DFT results

B3LYP-D4/C-PCM predicts that the second transition state in the aqueous cleavage of the Si-N bond of Si(NH2)3-NHSiH3 (a cluster model of silicon nitride) by OH⁻ with N(CH3)4⁺ (3 further explicit waters, etchant at 1 mol/L, its parts already together, associative path; at this point: H transfer) has a r(Si–N_leaving) of 1.767 Å and an absolute value of the imaginary frequency of 984 cm-1.
HSE06 ΔSCF on r2SCAN+rVV10 geometries gives a surface Al atom (bonded to 5 O, and to N of the adsorbate; 1.9 Å below the adsorbate-free surface's top heavy atom) beside intact adsorbed NH3 on amorphous Al2O3 bearing 7.2 OH groups per square nanometer (coverage 0.90 per nm²) (remark: one small patch, and a learned potential made the glass; the surface is metastable, as it has a lower form; its calibration, in a metal, may not carry over) an Al 2p3/2 core ionization energy (relative to the vacuum level of the surface with no adsorbate, calibrated using one experimental peak) of 79.81 eV.
r2SCAN predicts that the B_Ga–O_As center in zinc blende gallium arsenide in F-43m, no. 216 (charge +1) has a mean Bader charge on 2 As atoms at 4.2 Å from the defect centre of -0.65 e, a mean Bader charge on 2 Ga atoms at 4.2 Å from the defect centre of 0.67 e, a Bader charge of one As atom 4.4 Å from the defect center of -0.66 e, a Bader charge of one As atom 4.6 Å from the defect center of -0.65 e and a mean Bader charge on 2 As atoms at 5.0 Å from the defect centre of -0.66 e.
LDA predicts that Ca:ZrO2 in the antipolar Pbca phase, 3.12 cation% Ca, with compensating V_O on 1.56% of O sites (clamped to the polar phase's (111) plane at -2% biaxial strain, in its own lowest orientation, one quasi-random Zr31CaO63 cell) (remark: not checked against measurements) has a total energy difference with respect to the Pca2_1 ferroelectric film of -17.6 meV per formula unit.